Simulation summary

Crystal & Symmetry & Method & Remark & Formation energy [eV/atom] \\
\hline
SrRuSn$_{3}$ & No. 107 & DFT-r2SCAN & - & -0.4 \\
ScZn$_{3}$GaO$_{6}$ & No. 160 & r²SCAN+D3(BJ)-ATM & - & -2.3 \\
NiRh$_{4}$Al$_{5}$ & No. 83 & DFT (LDA) & doubtful: it includes the strain energy of another functional's geometry & -1.0 \\
CsKAuBi & Ama2 & r²SCAN+D3(BJ) & doubtful: it includes the strain energy of another functional's geometry & -0.5 \\
ZrFe3Co2 & Imm2 & DFT-PBEsol & - & -0.2 \\
Mg$_{2}$PH & No. 166 & PET-OMat-S (machine-learned potential) & doubtful: it relaxed to a cell whose proportions differ from the given one's by over 8% & -0.3 \\
ScZrGa & No. 107 & DFT-HSE06 & - & -0.4 \\
LaTi$_{2}$GaC & No. 123 & PET-OMat-S (machine-learned potential) & - & -0.2 \\